{"compound": "chalcopyrite BeSiN2", "system": "P_Si defect, at the chemical potential limit most favorable to the defect", "method": "r2SCAN with HSE06 band edges", "E_form (EF at midgap) [eV]": -0.48}
{"compound": "3R β-CuSCN", "space_group": "R3m", "system": "N_S defect, in equilibrium with the competing phases the host would decompose into", "method": "r2SCAN with HSE06 band edges", "E_form (EF at midgap) [eV]": -0.19}
{"compound": "monoclinic Sc2O3", "system": "Hf_Sc defect, Wyckoff 4i, x = 0.14, y = 0, z = 0.49, growth conditions giving the defect its lowest formation energy", "method": "r2SCAN with HSE06 band edges", "remark": "further charges may be stable", "E_form (EF at midgap) [eV]": -1.46}
{"compound": "O6 Si2 Ti1", "space_group": "C2/c", "system": "Mn_Ti defect, at the chemical potential limit most favorable to the defect", "method": "r2SCAN with HSE06 band edges", "remark": "further charges may be stable", "E_form (EF at midgap) [eV]": 0.77}
{"compound": "O1 Te1 Zr1", "space_group": "P4/nmm", "system": "Nb_Zr defect, at the chemical potential limit most favorable to the defect", "method": "r2SCAN+rVV10 with HSE06 band edges", "E_form (EF at midgap) [eV]": 1.04}
{"compound": "Ga1 Mg1 O4 Sc1", "space_group": "Imma", "system": "substitutional vanadium on the Mg site, at the chemical potential limit most favorable to the defect", "method": "r2SCAN with HSE06 band edges", "E_form (EF at midgap) [eV]": -0.97}
{"compound": "O4 V1 Y1", "space_group": "Cmcm", "system": "Cl_O defect, 8f site at (0, 0.26, 0.06), most favorable growth conditions for the defect", "method": "r2SCAN with HSE06 band edges", "remark": "further charges may be stable", "E_form (EF at midgap) [eV]": 0.31}
{"compound": "Mg6 O8 Ti1", "space_group": "Fm-3m", "system": "Mg_Ti defect, at the chemical potential limit most favorable to the defect", "method": "r2SCAN with HSE06 band edges", "remark": "further charges may be stable", "E_form (EF at midgap) [eV]": 1.60}
{"compound": "Ga1 O4 V1", "space_group": "Cmcm", "system": "vanadium antisite on the Ga site, at the chemical potential limit most favorable to the defect", "method": "r2SCAN with HSE06 band edges", "E_form (EF at midgap) [eV]": 0.16}
{"compound": "La2Zr2O7", "space_group": "C2/m", "system": "Hf on La's site, in the growth that favours it most", "method": "r2SCAN with HSE06 band edges", "E_form (EF at midgap) [eV]": -0.62}
{"compound": "Ag2 Ga1 In1 Se4", "space_group": "I-4", "system": "Mn_Ga defect, at the chemical potential limit most favorable to the defect", "method": "r2SCAN+rVV10 with HSE06 band edges", "remark": "further charges may be stable", "E_form (EF at midgap) [eV]": 0.54}
{"compound": "scheelite LuVO4", "system": "vanadium self-interstitial, at the chemical potential limit most favorable to the defect", "method": "r2SCAN with HSE06 band edges", "E_form (EF at midgap) [eV]": -0.01}
{"compound": "Hf1 Na2 O7 Si2", "space_group": "P-1", "system": "Nb_Hf defect, at the chemical potential limit most favorable to the defect", "method": "r2SCAN with HSE06 band edges", "E_form (EF at midgap) [eV]": -0.39}
{"compound": "LiNbO3-type ZnSnO3", "system": "Cl_O defect, at the chemical potential limit most favorable to the defect", "method": "r2SCAN with HSE06 band edges", "remark": "further charges may be stable", "E_form (EF at midgap) [eV]": 0.82}
{"compound": "Y2SiO5", "space_group": "P21/c", "system": "Fe on Y's site, site 4e at 0.03 0.13 0.23, in the growth that favours it most", "method": "r2SCAN with HSE06 band edges", "E_form (EF at midgap) [eV]": 0.97}
{"compound": "pyrochlore Lu2Sn2O7", "system": "Al_Sn defect, at the chemical potential limit most favorable to the defect", "method": "r2SCAN with HSE06 band edges", "E_form (EF at midgap) [eV]": 0.59}
{"compound": "double perovskite Ba2MgWO6", "space_group": "Fm-3m", "system": "Pr on Ba's site, in the growth that favours it most", "method": "r2SCAN with HSE06 band edges", "remark": "further charges may be stable", "E_form (EF at midgap) [eV]": -0.91}
{"compound": "N3 Y1 Zn3", "space_group": "P6_3/mmc", "system": "O_N defect, site 4f, (x, y, z) = (1/3, 2/3, 0.08), μi set by the compound's decomposition phases", "method": "r2SCAN with HSE06 band edges", "E_form (EF at midgap) [eV]": 0.70}
{"compound": "Ba1 H2 O10 V2 Zn3", "space_group": "R-3m", "system": "Mn_Zn defect, at the chemical potential limit most favorable to the defect", "method": "r2SCAN with HSE06 band edges", "remark": "further charges may be stable; By its imaginary polar vibration the perfect crystal would distort at 0 K, and these numbers are for the undistorted form", "E_form (EF at midgap) [eV]": -0.05}
{"compound": "Ba1 Ge4 O9", "space_group": "P321", "system": "Al_Ge defect, 1a (0, 0, 0), allowed μi giving the lowest defect ΔHf", "method": "r2SCAN with HSE06 band edges", "remark": "The perfect crystal gains by a distortion that a defect or a carrier set off in another calculation, so it is probably unstable at 0 K, and these numbers are for the undistorted form", "E_form (EF at midgap) [eV]": 0.66}
{"compound": "AgInW2O8", "space_group": "P2/c", "system": "In on W's site, in the growth that favours it most", "method": "r2SCAN with HSE06 band edges", "remark": "further charges may be stable", "E_form (EF at midgap) [eV]": 2.62}
{"compound": "CaAlSiO4F", "space_group": "C2/c", "system": "O on F's site, in the growth that favours it most", "method": "r2SCAN with HSE06 band edges", "E_form (EF at midgap) [eV]": -0.24}
{"compound": "Ca5 Ga6 O14", "space_group": "Cmc2_1", "system": "Ga_i defect, at the chemical potential limit most favorable to the defect", "method": "r2SCAN with HSE06 band edges", "remark": "further charges may be stable", "E_form (EF at midgap) [eV]": 0.65}
{"compound": "Al2 Ca1 O6 Si1", "space_group": "Cc", "system": "Ti_Al defect, 4a (0.3, 0.4, 0.97), allowed μi giving the lowest defect ΔHf", "method": "r2SCAN with HSE06 band edges", "remark": "further charges may be stable", "E_form (EF at midgap) [eV]": -0.49}